DFT results

cubic La₂Zr₂O₇ (lanthanum zirconate) in Fd-3m, uniaxial strain ε = -0.8% along [001]
functional: PBEsol
ρ: 6.160 g/cm^3
avg. NN distance r_NN: 2.157 Å
minimum first-shell distance around O: 2.094 Å
distance from oxygen to the furthest atom in its first coordination sphere: 2.322 Å
mean strain normal to the load axis: 0.231 %
observed: unstrained La2Zr2O7 (pyrochlore, Fd-3m): density 6.05 g/cm³ (ceramic, theoretical X-ray density, XRD lattice constant)

tetragonal Ga2 N5 Sc3 in I4/mmm
functional: PBEsol
ρ: 5.432 g/cm^3
avg. NN distance r_NN: 2.091 Å
unit-cell parameter a: 3.132 Å
c lattice constant: 21.46 Å
average of the 6 shortest interatomic distances from the Ga site: 2.161 Å

rhombohedral Al2 I2 P2 Zn1 in R3m
functional: rVV10
ρ: 3.752 g/cm^3
avg. NN distance r_NN: 2.569 Å
unit-cell parameter a: 3.970 Å
c lattice constant: 84.67 Å
average of the 3 shortest interatomic distances from the Al site: 2.553 Å

monoclinic Hf2 S2 Se1 Te1 in Pm
functional: PBE+D3(BJ)
ρ: 7.210 g/cm^3
avg. NN distance r_NN: 2.593 Å
unit-cell parameter a: 6.241 Å
lattice parameter b: 3.577 Å
c lattice constant: 12.96 Å
angle β between the conventional lattice vectors a and c: 91.42 °

CoGe in P63/mmc
functional: PBEsol
ρ: 6.850 g/cm^3
avg. NN distance r_NN: 2.296 Å
unit-cell parameter a: 4.005 Å
c lattice constant: 4.592 Å
smallest separation between any cobalt atom and another atom: 2.296 Å
observed: CoGe (Ni3Sn4 type, C2/m): density 8.24 g/cm³ (pycnometric)

orthorhombic Au1 Cl4 Ga1 in Cmmm
functional: PBE+D3(BJ)
ρ: 4.735 g/cm^3
avg. NN distance r_NN: 2.430 Å
unit-cell parameter a: 8.394 Å
lattice parameter b: 9.428 Å
c lattice constant: 3.620 Å
average first-shell bond length around the Cl site: 2.422 Å

orthorhombic B1 In1 N1 Sb1 in Pmm2
functional: PBEsol
ρ: 6.108 g/cm^3
avg. NN distance r_NN: 1.973 Å
unit-cell parameter a: 2.714 Å
lattice parameter b: 3.241 Å
c lattice constant: 8.078 Å
average of the 2 shortest interatomic distances from the In site: 2.378 Å

CoMgF4 in Cmmm
functional: PBE
ρ: 3.748 g/cm^3
avg. NN distance r_NN: 2.025 Å
unit-cell parameter a: 6.674 Å
lattice parameter b: 6.694 Å
c lattice constant: 3.159 Å
average of the 6 shortest interatomic distances from the Mg site: 2.027 Å

monoclinic Ge1 Pt1 Ru3 Si3 in Pm
functional: PBEsol
ρ: 9.773 g/cm^3
avg. NN distance r_NN: 2.431 Å
unit-cell parameter a: 5.732 Å
lattice parameter b: 3.042 Å
c lattice constant: 6.385 Å
angle β between the conventional lattice vectors a and c: 90.72 °

orthorhombic Au1 Fe1 O1 S1 in Cmme
functional: PBE
ρ: 8.034 g/cm^3
avg. NN distance r_NN: 2.346 Å
unit-cell parameter a: 5.527 Å
lattice parameter b: 5.559 Å
c lattice constant: 8.095 Å
average of the 13 shortest interatomic distances from the S site: 2.953 Å

rhombohedral Nb1 Si2 V1 in R-3m
functional: r2SCAN
ρ: 5.325 g/cm^3
avg. NN distance r_NN: 2.470 Å
unit-cell parameter a: 3.617 Å
average of the 6 shortest interatomic distances from the V site: 2.436 Å

antifluorite disodium oxide, +2.4% isotropic strain within the (110) plane
functional: PBEsol
ρ: 2.357 g/cm^3
avg. NN distance r_NN: 2.393 Å
minimum first-shell distance around Na: 2.393 Å
distance from sodium to the furthest atom in its first coordination sphere: 2.449 Å
ε_⊥ (normal to the (110) plane): -1.453 %
observed: unstrained Na2O (fluorite, Fm-3m): density 2.39 g/cm³ (X-ray)

K3W4O12 in Im-3m
functional: PBEsol
ρ: 7.389 g/cm^3
avg. NN distance r_NN: 2.068 Å
unit-cell parameter a: 7.773 Å
average of the 12 shortest interatomic distances from the K site: 2.744 Å

Au4ZrS4 in I-42m
functional: PBE
ρ: 7.985 g/cm^3
avg. NN distance r_NN: 2.522 Å
unit-cell parameter a: 5.983 Å
c lattice constant: 11.70 Å
average of the 4 shortest interatomic distances from the Zr site: 2.506 Å

trigonal Cr1 Ni1 O2 in P3m1
functional: PBE
ρ: 6.025 g/cm^3
avg. NN distance r_NN: 2.059 Å
unit-cell parameter a: 3.034 Å
c lattice constant: 14.80 Å
average of the 6 shortest interatomic distances from the Cr site: 2.077 Å

trigonal Pb2 Se1 Te1 in P3m1
functional: PBE
ρ: 6.297 g/cm^3
avg. NN distance r_NN: 3.024 Å
unit-cell parameter a: 5.369 Å
c lattice constant: 6.560 Å
average of the 4 shortest interatomic distances from the Pb site: 3.094 Å

ZnSnS2 in R-3m
functional: PBEsol
ρ: 5.258 g/cm^3
avg. NN distance r_NN: 2.634 Å
unit-cell parameter a: 3.799 Å
c lattice constant: 18.81 Å
average of the 6 shortest interatomic distances from the Sn site: 2.840 Å

trigonal Be1 Cd5 Se6 in P-3m1
functional: PBEsol
ρ: 6.916 g/cm^3
avg. NN distance r_NN: 2.732 Å
unit-cell parameter a: 3.872 Å
c lattice constant: 19.32 Å
average of the 6 shortest interatomic distances from the Be site: 2.572 Å

B2 FeCo in Pm-3m
functional: PBEsol
ρ: 8.584 g/cm^3
avg. NN distance r_NN: 2.434 Å
unit-cell parameter a: 2.811 Å
average of the 12 shortest interatomic distances from the Co site: 2.560 Å
observed: density 8.2 g/cm³ (wairauite), a = 2.855 Å (CsCl type (B2))

fcc titanium
functional: PBE
ρ: 4.572 g/cm^3
avg. NN distance r_NN: 2.908 Å
unit-cell parameter a: 4.112 Å
average of the 12 shortest interatomic distances from the Ti site: 2.908 Å
observed: Ti (fcc, Fm-3m): a = 4.116 Å (film, nanostructure, nanocrystalline, ECR plasma sputtered on NaCl, X-ray and electron diffraction); Ti (hcp, P63/mmc): density 4.507 g/cm³ (293 K)

trigonal Al1 As1 B2 Sb2 in P3m1
functional: PBEsol
ρ: 5.188 g/cm^3
avg. NN distance r_NN: 2.232 Å
unit-cell parameter a: 3.787 Å
c lattice constant: 9.460 Å
average of the 4 shortest interatomic distances from the B site: 2.274 Å

monoclinic Hg4 S2 Se1 Te1 in Cm
functional: r2SCAN
ρ: 7.628 g/cm^3
avg. NN distance r_NN: 2.619 Å
unit-cell parameter a: 16.09 Å
lattice parameter b: 4.354 Å
c lattice constant: 7.530 Å
angle β between the conventional lattice vectors a and c: 117.6 °

tetragonal Al1 Lu2 O6 Sc1 in P4/mmm
functional: PBE
ρ: 7.611 g/cm^3
avg. NN distance r_NN: 2.028 Å
unit-cell parameter a: 3.857 Å
c lattice constant: 7.594 Å
average of the 12 shortest interatomic distances from the Lu site: 2.714 Å

Al5P2As3 in Imm2
functional: r2SCAN
ρ: 3.201 g/cm^3
avg. NN distance r_NN: 2.402 Å
unit-cell parameter a: 3.956 Å
lattice parameter b: 19.79 Å
c lattice constant: 5.589 Å
average of the 4 shortest interatomic distances from the Al site: 2.422 Å